First-principles data

orthorhombic LaNi<sub>2</sub>Cu<sub>10</sub> in Fmmm, no. 69 / DFT (r2SCAN) / computed E<sub>gap</sub>: 0.0 eV
triclinic C<sub>13</sub>H<sub>10</sub>ClNO<sub>3</sub>S in P-1, no. 2 / hybrid DFT (HSE06) / computed E<sub>gap</sub>: 4.6 eV
triclinic C<sub>24</sub>H<sub>12</sub>I<sub>4</sub>N<sub>2</sub> in P-1, no. 2 / r2SCAN+rVV10 / computed E<sub>gap</sub>: 1.4 eV
tetragonal Cs<sub>3</sub>Tl<sub>2</sub>I<sub>3</sub>Br<sub>2</sub> in I4/mmm, no. 139 / hybrid DFT (HSE06) / computed E<sub>gap</sub>: 3.7 eV
cubic Tb<sub>4</sub>FeGa<sub>6</sub>Ge<sub>6</sub> in Im-3m, no. 229 / DFT (r2SCAN) (remark: 4f levels left out) / computed E<sub>gap</sub>: 0.0 eV
orthorhombic Rb<sub>4</sub>K<sub>3</sub>O<sub>2</sub>I<sub>3</sub> in Immm, no. 71 / hybrid DFT (HSE06) / computed E<sub>gap</sub>: 2.1 eV
Na2TiOS2 in P21/c / DFT (r2SCAN) / computed E<sub>gap</sub>: 2.8 eV
rhombohedral Ba<sub>2</sub>Mn<sub>2</sub>NpN<sub>6</sub> in R-3m, no. 166 / hybrid DFT (HSE06) / computed E<sub>gap</sub>: 0.1 eV
Cu3Mn(PO4)4 in Pm / r2SCAN+U / computed E<sub>gap</sub>: 0.0 eV
Rb2MgGeBr6 in Fm-3m / r2SCAN+rVV10 / computed E<sub>gap</sub>: 2.7 eV
monoclinic Sc<sub>4</sub>GeTe<sub>2</sub>S in P2/m, no. 10 / hybrid DFT (HSE06) / computed E<sub>gap</sub>: 0.0 eV
monoclinic NiGa<sub>2</sub>VO<sub>6</sub> in C2/c, no. 15 / hybrid DFT (HSE06) / computed E<sub>gap</sub>: 3.1 eV